r2SCAN meta-GGA predicts that CaMoN2 (space group P63/mmc, hexagonal) (spin-restricted) has an average volume per atom of 11.2 Å3/atom.

HSE06 hybrid DFT predicts that GaSiS (space group R-3m, rhombohedral) has an average volume per atom of 23.1 Å3/atom.

r2SCAN+rVV10 predicts that K2Pd2Ge (space group R-3m, rhombohedral) has an average volume per atom of 32.9 Å3/atom.

r2SCAN+rVV10 predicts that CTe2 (space group I-42d) (no spin) has an average volume per atom of 24.6 Å3/atom.

r2SCAN meta-GGA predicts that Ba2PdO4 (space group Pbam, orthorhombic) has an average volume per atom of 16.1 Å3/atom.

r2SCAN+rVV10 predicts that Ho3Pt4Al4 (space group Immm, orthorhombic) has an average volume per atom of 18.5 Å3/atom.

r2SCAN+D4 predicts that Bi7Ge8SbTe20 (space group P3m1, trigonal) has an average volume per atom of 31.4 Å3/atom.

DFT-LDA predicts that B20 PtAl has an average volume per atom of 14.1 Å3/atom.

r2SCAN meta-GGA predicts that NiIr14 (space group P42/mnm, tetragonal) has an average volume per atom of 14.4 Å3/atom.

r2SCAN+rVV10 predicts that Mg3Hg2Se5 (space group C2) has an average volume per atom of 27.1 Å3/atom.

r2SCAN meta-GGA gives Dy3Rh2Ga9 (space group Immm, orthorhombic) an average volume per atom of 17.5 Å3/atom.

r2SCAN meta-GGA gives ordered In0.75Ga0.25P (space group P-43m, cubic) an average volume per atom of 24.3 Å3/atom.

r2SCAN+rVV10 predicts that NdCu2Sn2 (space group C2/m) has an average volume per atom of 20.7 Å3/atom.

r2SCAN meta-GGA predicts that FeCo6Ge (space group P-6m2, hexagonal) has an average volume per atom of 11.2 Å3/atom.

r2SCAN meta-GGA gives Fe3GaGe2 (space group P6/mmm, hexagonal) an average volume per atom of 14.5 Å3/atom.

r2SCAN+rVV10 gives Y5Pd2Te2 (space group Cmce, orthorhombic) an average volume per atom of 26.1 Å3/atom.